Calculated properties

* orthorhombic Pb3SnSe2S2 (Pmm2), superlattice with 1/1 periodicity: r2SCAN meta-GGA average bond length from Se to its 6 closest atoms 3.042 Å
* hexagonal LiTaO2 (P6_3/mmc): DFT (PBEsol) cell volume per atom 9.4 Å3/atom
* cubic Zn2C (Fm-3m): HSE06 hybrid DFT median photon energy of the optical transitions 5.318 eV
* TaTi (P4/nmm), 4 + 4 superlattice: DFT-LDA cell volume per atom 16.5 Å3/atom
* cubic Li2YAg (F-43m): DFT (PBEsol) near-Fermi-level density of states (DOS, window half-width ≈ 0.4 eV) 0.940 states/eV per atom
* VCoSi (P63/mmc): vdW-DF3-opt1 near-Fermi-level density of states (DOS, window half-width ≈ 0.4 eV) 1.032 states/eV per atom
* hexagonal Ti5Cr (P-62m): DFT-LDA near-Fermi-level density of states (DOS, window half-width ≈ 0.4 eV) 1.637 states/eV per atom, spin polarisation near the Fermi level 12.68 %, max. atomic spin moment m_s 1.621 μ_B
* trigonal Nb2C (P-3m1): RPA@r²SCAN formation energy per atom -0.58 eV/atom [experiment: Nb2C (Co2N type): formation enthalpy -44.5 kcal/mol, or -0.643 eV/atom (298 K)]